DFT results

compound  space group  system  functional  remark  result  experimental value
InGa7Te2Se6  P3m1  +1.6% biaxial strain in the (0001) plane  PET-OMat-S+D3(BJ) (machine-learned potential)  -  E$_{strain}$ 3.757 meV/atom; average in-plane stress (tensile positive) 1.389 GPa  -
AuCu3-type UPb3  Pm-3m  -  HSE  not the ground state; doubtful: the cell isn't fully relaxed  C$_{44}$ 20.46 GPa; max. atomic spin moment m$_{s}$ 2.839 μB; Hill-averaged Poisson ratio 0.370  ordered moment = 1.7 μB (AuCu3 type, for U, neutron diffraction or Mössbauer)
GaFe$_{4}$Co$_{8}$Si$_{3}$  Pm$\bar{3}$m  -  r2SCAN-L  -  formation energy from the elements -0.32 eV atom⁻¹  -
Hf2CrNi  P4/mmm  on the lattice of Hf2CrPt  HSE  -  electronic DOS in a window of about ±0.2 eV centered on the Fermi energy 0.700 states/eV per atom; spin polarisation of the electronic states near the Fermi level -6.22 %; max. atomic spin moment m$_{s}$ 3.494 μB  -
AlP5N5As  P-6m2  -  r2SCAN+D3(BJ)  -  electronic DOS in a window of about ±0.4 eV centered on the Fermi energy 0.427 states/eV per atom  -
NiCr$_{7}$  Im$\bar{3}$m  -  PET-OMat-S (machine-learned potential)  -  longitudinal sound velocity v$_{l}$ (polycrystalline) 6.760 km/s; aggregate shear-wave velocity V$_{S}$ 3.637 km/s; Debye temperature derived from elastic moduli 535.8 K  -
MoN  P63/mmc  -1% biaxial strain in the (11-20) plane  GGA-PBEsol  -  electronic DOS in a window of about ±0.2 eV centered on the Fermi energy 0.371 states/eV per atom; E$_{strain}$ 4.974 meV/atom; average in-plane stress (tensile positive) -8.254 GPa  -
NiCo$_{2}$Fe$_{5}$  I4/mmm  +1% biaxial strain in the (001) plane  EAM (force field)  -  volume 11.6 Å^3/atom  -
TaNb3Pt4Si4  Pm  -  WC  doubtful: it includes the strain energy of another functional's geometry  formation energy from the elements -0.82 eV atom⁻¹  -
CuNi$_{2}$Au$_{4}$Co  P4mm  -  GGA-PBEsol  -  formation energy from the elements 0.10 eV atom⁻¹  -
IrMo$_{3}$N  Pm$\bar{3}$m  -  PET-OMat-S (machine-learned potential)  -  formation energy from the elements -0.27 eV atom⁻¹  -
KCsH$_{2}$I$_{4}$  I422  -  r²SCAN  -  formation energy from the elements -0.99 eV atom⁻¹  -
Sn$_{2}$TiWSe$_{8}$  C2/m  -1% biaxial strain in the (001) plane  HLE17  doubtful: the average over energy may be far from the value at the Fermi level itself, and can even change the other way  electronic DOS in a window of about ±0.4 eV centered on the Fermi energy 0.507 states/eV per atom  -
AlGa$_{3}$NAs$_{3}$  Pmm2  -  r2SCAN+rVV10  doubtful: it includes the strain energy of another functional's geometry  formation energy from the elements -0.42 eV atom⁻¹  -
FeTaN$_{4}$  P2$_{1}$2$_{1}$2  -  r²SCAN  -  calculated bandgap 0.00 eV  -
Ir$_{4}$As$_{4}$TeS$_{3}$  R3  -  MS-B86bl  -  calculated E$_{g}$ (direct) 1.684 eV  -